DFT results

At the r2SCAN+rVV10 shifted to the HSE06 gap level, Ba2CdS2I2 [I4/mmm] shows a refractive index at 589 nm (across c) of 2.33 and a refractive index at 589 nm (along c) of 2.26.
At the DFT-r2SCAN level, V2WRu [P4/mmm] shows a volume of 14 Å³/atom.
At the DFT-r2SCAN level, Hf2Co3Ru [P6_3/mmc] shows a mean Bader charge (Hf) of 1.48 e, a mean Bader charge (Co) of -0.55 e and a mean Bader charge (Ru) of -1.31 e.
According to r2SCAN+rVV10, TlGdSeS [R3m] has a volume of 28 Å³/atom.